DFT results

Compound  Space group  Case  Theory  Remark  Result
TaNbC<sub>2</sub>  R-3m  substitutional nitrogen on the carbon site (NC) (next to 6 Ta), dopant: N, 6.25%  rev-vdW-DF2  -  density of states within about 0.4 eV of the Fermi level 0.332 states/eV per atom
NbPt<sub>3</sub>  I4/mmm  substitutional palladium on the platinum site (PdPt) (site 1 of 2), dopant: Pd, 16.7%  vdW-DF3-opt2  -  density of states within about 0.4 eV of the Fermi level 0.542 states/eV per atom
VCoSi  P-62m  -  DFT-r2SCAN  -  density of states within about 0.4 eV of the Fermi level 0.753 states/eV per atom; spin polarisation near the Fermi level 22.91 %; largest spin moment on one atom 1.015 μB
TaVRh<sub>6</sub>  P4/mmm  neutral vanadium vacancy (Vac<sub>V</sub>), supercell size: 32 atoms  DFT-HSE06  -  density of states within about 0.4 eV of the Fermi level 0.496 states/eV per atom
KTi₃O₆ (potassium titanium oxide)  P2₁/m, monoclinic  -  DFT-PBEsol  -  density of states within about 0.4 eV of the Fermi level 0.508 states/eV per atom; spin polarisation near the Fermi level 29.22 %; shear modulus (Hill average) 52.19 GPa; Young's modulus (Hill average) 134.1 GPa; largest spin moment on one atom 0.329 μB; Poisson's ratio (Hill average) 0.284
Ta2Au  Fmmm  Zr substituting for Ta, 12.5% Zr  DFT-PBEsol  -  density of states within about 0.4 eV of the Fermi level 0.731 states/eV per atom
Hf<sub>2</sub>Zr<sub>2</sub>N<sub>3</sub>  P-1  neutral nitrogen vacancy (VN) (next to 3 Hf and 3 Zr), supercell size: 28 atoms  DFT-HSE06  -  density of states within about 0.4 eV of the Fermi level 0.323 states/eV per atom
Sn<sub>5</sub>Ge<sub>4</sub>Si<sub>3</sub>  Cm  neutral silicon-on-tin antisite (SiSn) (next to 1 Ge, 1 Si and 2 Sn), supercell size: 36 atoms  DFT-PBEsol  -  density of states within about 0.4 eV of the Fermi level 0.161 states/eV per atom
Ba2Ag3GaAl4  P-4m2  Mg substituting for Ag (4-fold site), 16.7% Mg  r2SCAN+SOC  -  density of states within about 0.4 eV of the Fermi level 0.523 states/eV per atom
Ba<sub>2</sub>TiRuO<sub>6</sub>  P4/mmm  substitutional fluorine on the oxygen site (FO) (next to 2 Ru), 1 of 18 replaced  DFT-r2SCAN  -  density of states within about 0.4 eV of the Fermi level 0.330 states/eV per atom
beta-niobium hemicarbide  -  substitutional lanthanum on the niobium site (LaNb), 1 of 18 replaced  DFT-r2SCAN  -  density of states within about 0.4 eV of the Fermi level 0.537 states/eV per atom
Zr<sub>6</sub>TiBi<sub>2</sub>  P31m  neutral bismuth vacancy (VBi), supercell size: 27 atoms  N12-SX  doubtful: the average over energy may be far from the value at the Fermi level itself, and can even change the other way  density of states within about 0.4 eV of the Fermi level 0.548 states/eV per atom
CaPd<sub>2</sub>GeSi  I4mm  substitutional gallium on the silicon site (GaSi), 1 of 5 replaced  SG4  -  density of states within about 0.4 eV of the Fermi level 0.517 states/eV per atom
Ti<sub>8</sub>CN<sub>4</sub>  P-4m2  substitutional tungsten on the titanium site (WTi) (site 1 of 4), 1 of 16 replaced  DFT-PBEsol  -  density of states within about 0.4 eV of the Fermi level 0.546 states/eV per atom
Mg<sub>2</sub>Au<sub>9</sub>Ag  P4/mmm  neutral silver vacancy (VAg), supercell size: 48 atoms  DFT-r2SCAN  -  density of states within about 0.4 eV of the Fermi level 0.281 states/eV per atom
Ag<sub>5</sub>Au<sub>2</sub>  C2/m  -  vdW-DF  -  density of states within about 0.4 eV of the Fermi level 0.245 states/eV per atom
AgCu2SbSe4  I-42m  Si substituting for Sb, 1 in 4  r2SCAN+rVV10  -  density of states within about 0.4 eV of the Fermi level 0.361 states/eV per atom
BaSrFeO4  Cmcm  neutral F interstitial, 28-atom cell  DFT-r2SCAN  doubtful: the cells may differ in a second way, such as a distortion that only some of them made, so their differences needn't come from the stated change  density of states within about 0.4 eV of the Fermi level 0.088 states/eV per atom; spin polarisation near the Fermi level 34.87 %; net spin moment of the cell 16.83 μB
Zr4AuN3  P63/mmc  neutral Au vacancy, 48-atom cell  DFT-HSE06  -  density of states within about 0.4 eV of the Fermi level 0.327 states/eV per atom
Ca<sub>3</sub>Pd<sub>2</sub>  R-3  neutral palladium-on-calcium antisite (PdCa) (10-fold site), supercell size: 30 atoms  BEEF-vdW  -  density of states within about 0.4 eV of the Fermi level 0.444 states/eV per atom
Ba<sub>2</sub>Pd<sub>3</sub>AgSb<sub>4</sub>  P-4m2  -  r2SCAN+rVV10  -  density of states within about 0.4 eV of the Fermi level 0.435 states/eV per atom
Mn<sub>2</sub>IrCo<sub>3</sub>Ga<sub>2</sub>  P-4m2  -  DFT-PBEsol  -  density of states within about 0.4 eV of the Fermi level 0.619 states/eV per atom; spin polarisation near the Fermi level 63.18 %; largest spin moment on one atom 2.784 μB
Pd<sub>5</sub>Cu<sub>3</sub>  Cmmm  substitutional silver on the copper site (AgCu) (next to 2 Cu and 10 Pd), 1 of 12 replaced  DFT-HSE06  -  density of states within about 0.4 eV of the Fermi level 0.503 states/eV per atom
Nb<sub>15</sub>Ru  Pm-3m  neutral niobium vacancy (VNb) (site 1 of 4), supercell size: 32 atoms  DFT-PBEsol  -  density of states within about 0.4 eV of the Fermi level 1.181 states/eV per atom
HfTa<sub>5</sub>N<sub>6</sub>  P-3m1  substitutional niobium on the hafnium site (NbHf), 1 of 4 replaced  DFT-PBEsol  -  density of states within about 0.4 eV of the Fermi level 0.280 states/eV per atom
YAu<sub>2</sub>Al<sub>4</sub>Si  P4/nmm  substitutional platinum on the gold site (PtAu) (5-fold site), 1 of 8 replaced  r2SCAN+D3(BJ)-ATM+SOC  -  density of states within about 0.4 eV of the Fermi level 0.223 states/eV per atom
Hf2ZrNi3Ga3  Amm2  -  DFT-PBEsol  -  density of states within about 0.4 eV of the Fermi level 0.440 states/eV per atom; energy of mixing from HfNiGa and ZrNiGa in the P-62m structure 0.274 meV/atom
UReO<sub>6</sub>  P4/mmm  -  DFT-HSE06  -  density of states within about 0.4 eV of the Fermi level 0.338 states/eV per atom
Sc<sub>2</sub>Pt<sub>10</sub>SbAs  I4/mmm  -  DFT (LDA)  doubtful: the average over energy may be far from the value at the Fermi level itself, and can even change the other way  density of states within about 0.4 eV of the Fermi level 0.241 states/eV per atom
HfVZrCrN<sub>4</sub>  Pmm2  -  r2SCAN+SOC  -  density of states within about 0.4 eV of the Fermi level 0.281 states/eV per atom; largest spin moment on one atom 2.826 μB; largest orbital moment on one atom, in size 0.022 μB
bcc elemental sodium  -  -  r2SCAN+SOC  doubtful: the k-mesh, or the interpolation on it, may be too coarse  density of states within about 0.4 eV of the Fermi level 0.516 states/eV per atom
B2 RhIn  -  substitutional lead on the rhodium site (PbRh), 1 of 16 replaced  BEEF-vdW  -  density of states within about 0.4 eV of the Fermi level 0.522 states/eV per atom